Formula & Space group & Case & Functional & Remark & Result \\
\hline
B4 magnesium sulphide & - & (10-10) surface, 3.5 Å thick film & HSE06@PBE & - & EA 2.46 eV \\
fluorite-type cobalt disilicide & Fm-3m & (111) surface, 15.3 Å thick film & RPBE & - & electronic DOS in a window of about ±0.2 eV centered on the Fermi energy 0.466 states/eV per atom \\
Sn2Si3CGe4 & Imm2 & (010) surface, 6.0 Å thick film & GGA-PBE & - & electronic DOS in a window of about ±0.2 eV centered on the Fermi energy 0.402 states/eV per atom \\
MoPI & P63mc & sheet, 4-layer & rev-vdW-DF2 & doubtful & E_vac − E_F 3.63 eV \\
GaAlNAs & P3m1 & - & GGA-PBE & - & electronic DOS in a window of about ±0.4 eV centered on the Fermi energy 0.133 states/eV per atom \\
hafnium titanium niobium nitride Hf2Ti2NbN5 & Imm2 & neutral nitrogen vacancy (V_N) (site 5 of 5), 50 atoms per supercell & GGA-PBEsol & - & average nearest-neighbor outward relaxation at the defect site 0.026 Å; max. displacement of host atoms 0.094 Å \\
beta-AlGaO3 & - & (100) surface, 11.8 Å thick film & GGA-PBE & - & surface energy γ 0.64 J/m^2 \\
Ru2CoAl3 intermetallic & Cmmm & (100) surface, 6.2 Å thick film & SevenNet-0 (machine-learned potential) & - & surface energy γ 2.35 J/m^2 \\
CuPt-ordered Ga2PAs & - & neutral gallium antisite on the arsenic site (Ga_As), 28 atoms per supercell & r²SCAN & - & average nearest-neighbor outward relaxation at the defect site -0.011 Å; max. displacement of host atoms 0.074 Å \\
Mg2Hg intermetallic & Pnma & lead substitutional on mercury (Pb_Hg), substitution level 1/8 & GGA-PBEsol & - & electronic DOS in a window of about ±0.4 eV centered on the Fermi energy 0.346 states/eV per atom \\
CsLaNF & R3m & (11-20) surface, 3.9 Å film & PET-MAD-S 1.6+D3(BJ) (machine-learned potential) & - & surface energy γ 0.63 J/m^2 \\
nickel(II) orthosilicate spinel & - & indium substitutional on silicon (In_Si), substitution level 1/4 & GGA-PBEsol & - & lattice parameter along the a axis 8.142 Å; average distance from the dopant site to its 4 nearest neighbors 2.033 Å; ΔV_atom/V_atom 4.548 % \\